With r2SCAN+rVV10, we obtain for SrMn2Sb2 (P-3m1) a magnitude of the spin contribution to the manganese magnetic moment in the presence of SOC of 4.24 μ_B.

With r2SCAN, we obtain for AmNa$_{6}$O$_{6}$ (R$\bar{3}$, #148) a magnitude of the spin contribution to the americium magnetic moment in the presence of SOC of 3.02 μ_B.

With r2SCAN, we obtain for AcGaNpO$_{6}$ (P312, #149) a magnitude of the spin contribution to the neptunium magnetic moment in the presence of SOC of 0.95 μ_B and a net spin magnetic moment including spin–orbit interaction of 0.95 μB per formula unit.

Calculations on Cr$_{4}$CuGaTe$_{8}$ (F$\bar{4}$3m, #216) with r2SCAN+rVV10 yield a magnitude of the spin contribution to the chromium magnetic moment in the presence of SOC of 3.11 μ_B and a net spin magnetic moment including spin–orbit interaction of 11.87 μB per formula unit.

With r2SCAN, we obtain for Ag$_{2}$Na$_{2}$PuSe$_{4}$ (C2/m, #12) a magnitude of the spin contribution to the plutonium magnetic moment in the presence of SOC of 4.11 μ_B.

Calculations on TaNbMoMn (F-43m) with r2SCAN yield a magnitude of the spin contribution to the tantalum magnetic moment in the presence of SOC of 0.27 μ_B, a magnitude of the spin contribution to the niobium magnetic moment in the presence of SOC of 0.32 μ_B, a magnitude of the spin contribution to the molybdenum magnetic moment in the presence of SOC of 0.17 μ_B, a magnitude of the spin contribution to the manganese magnetic moment in the presence of SOC of 1.36 μ_B and a net spin magnetic moment including spin–orbit interaction of 0.65 μB per formula unit.

Calculations on Ba$_{2}$NiO$_{6}$Te (Fm$\bar{3}$m, #225) with r2SCAN+U yield a magnitude of the spin contribution to the nickel magnetic moment in the presence of SOC of 1.73 μ_B.

With r2SCAN, we obtain for CrIrNi$_{6}$ (I4/mmm, #139) a magnitude of the spin contribution to the chromium magnetic moment in the presence of SOC of 2.49 μ_B, a magnitude of the spin contribution to the iridium magnetic moment in the presence of SOC of 0.35 μ_B and a net spin magnetic moment including spin–orbit interaction of 1.10 μB per formula unit.

With r2SCAN, we obtain for RuSbU (P$\bar{6}$2m, #189) a magnitude of the spin contribution to the uranium magnetic moment in the presence of SOC of 2.02 μ_B and a net spin magnetic moment including spin–orbit interaction of 2.10 μB per formula unit.

Calculations on Mn$_{2}$RuTe$_{6}$ (P$\bar{3}$1m, #162) with r2SCAN+rVV10 yield a magnitude of the spin contribution to the manganese magnetic moment in the presence of SOC of 3.63 μ_B and a magnitude of the spin contribution to the ruthenium magnetic moment in the presence of SOC of 0.34 μ_B.

With r2SCAN, we obtain for Hf2NbAl (P4/mmm) a magnitude of the spin contribution to the niobium magnetic moment in the presence of SOC of 0.44 μ_B.

Calculations on HfNi$_{4}$Pd (F$\bar{4}$3m, #216) with r2SCAN yield a magnitude of the spin contribution to the nickel magnetic moment in the presence of SOC of 0.28 μ_B and a net spin magnetic moment including spin–orbit interaction of 0.90 μB per formula unit.

Calculations on Br$_{2}$Cs$_{2}$NpSe$_{2}$ (I4/mmm, #139) with r2SCAN+rVV10 yield a magnitude of the spin contribution to the neptunium magnetic moment in the presence of SOC of 2.85 μ_B.

Calculations on CFe$_{2}$Ge$_{2}$Hf$_{2}$ (C2/m, #12) with r2SCAN yield a magnitude of the spin contribution to the iron magnetic moment in the presence of SOC of 2.26 μ_B.

With r2SCAN+U, we obtain for Ba$_{3}$O$_{7}$Pu$_{2}$ (C2/m, #12) a magnitude of the spin contribution to the plutonium magnetic moment in the presence of SOC of 3.37 μ_B.

Calculations on BiCu$_{2}$HgLaO$_{10}$Sr$_{3}$ (P1, #1) with r2SCAN+U yield a magnitude of the spin contribution to the copper magnetic moment in the presence of SOC of 0.55 μ_B.

Calculations on AlCoO$_{6}$Te (C2/c, #15) with r2SCAN+U yield a magnitude of the spin contribution to the cobalt magnetic moment in the presence of SOC of 3.08 μ_B.

Calculations on HPu$_{3}$Sn (Pm$\bar{3}$m, #221) with r2SCAN yield a magnitude of the spin contribution to the plutonium magnetic moment in the presence of SOC of 4.60 μ_B, a magnitude of the spin contribution to the tin magnetic moment in the presence of SOC of 0.26 μ_B and a net spin magnetic moment including spin–orbit interaction of 18.23 μB per formula unit.

With r2SCAN+U, we obtain for Br$_{6}$LiSrU (P$\bar{3}$1c, #163) a magnitude of the spin contribution to the uranium magnetic moment in the presence of SOC of 2.68 μ_B and a net spin magnetic moment including spin–orbit interaction of 2.90 μB per formula unit.

Calculations on NaTlPaCl6 (P-31c) with r2SCAN+rVV10 yield a magnitude of the spin contribution to the protactinium magnetic moment in the presence of SOC of 0.86 μ_B and a net spin magnetic moment including spin–orbit interaction of 0.93 μB per formula unit.

Calculations on CaAlCmO$_{4}$ (I4mm, #107) with r2SCAN yield an absolute local spin moment on curium including SOC of 6.18 μ_B.

Calculations on O$_{8}$PtS$_{2}$ (P2$_{1}$/c, #14) with r2SCAN+rVV10 yield a magnitude of the spin contribution to the platinum magnetic moment in the presence of SOC of 0.18 μ_B and a net spin magnetic moment including spin–orbit interaction of 0.92 μB per formula unit.

Calculations on KLi2CeI6 (R3) with r2SCAN+U yield a magnitude of the spin contribution to the cerium magnetic moment in the presence of SOC of 1.02 μ_B and a net spin magnetic moment including spin–orbit interaction of 0.99 μB per formula unit.

With r2SCAN+U, we obtain for MoO$_{12}$W$_{4}$ (P1, #1) a magnitude of the spin contribution to the tungsten magnetic moment in the presence of SOC of 0.37 μ_B and a magnitude of the spin contribution to the molybdenum magnetic moment in the presence of SOC of 1.33 μ_B.

Calculations on Cl$_{6}$CuHgNa$_{2}$ (P1, #1) with r2SCAN+rVV10 yield a magnitude of the spin contribution to the copper magnetic moment in the presence of SOC of 0.57 μ_B.

With r2SCAN, we obtain for MnNi5Sb (P4/mmm) a magnitude of the spin contribution to the manganese magnetic moment in the presence of SOC of 3.59 μ_B and a net spin magnetic moment including spin–orbit interaction of 5.55 μB per formula unit.

Calculations on BiMnO$_{6}$SbSr (Pc, #7) with r2SCAN+U yield a magnitude of the spin contribution to the manganese magnetic moment in the presence of SOC of 4.19 μ_B.

Calculations on CrF$_{6}$HgRb (P312, #149) with r2SCAN+U yield a magnitude of the spin contribution to the chromium magnetic moment in the presence of SOC of 2.41 μ_B.

With r2SCAN, we obtain for Nb$_{2}$O$_{7}$Rb$_{2}$Yb (I4/mmm, #139) a magnitude of the spin contribution to the ytterbium magnetic moment in the presence of SOC of 0.18 μ_B and a net spin magnetic moment including spin–orbit interaction of 0.15 μB per formula unit.

With r2SCAN+U, we obtain for Br$_{6}$Cs$_{2}$LiNp (Fm$\bar{3}$m, #225) a magnitude of the spin contribution to the neptunium magnetic moment in the presence of SOC of 3.64 μ_B and a net spin magnetic moment including spin–orbit interaction of 3.88 μB per formula unit.

With r2SCAN, we obtain for Tl2TcF6 (P-3m1) a magnitude of the spin contribution to the technetium magnetic moment in the presence of SOC of 1.72 μ_B.

Calculations on CoNpF6 (C2/m) with r2SCAN+U yield a magnitude of the spin contribution to the cobalt magnetic moment in the presence of SOC of 2.64 μ_B and a magnitude of the spin contribution to the neptunium magnetic moment in the presence of SOC of 2.46 μ_B.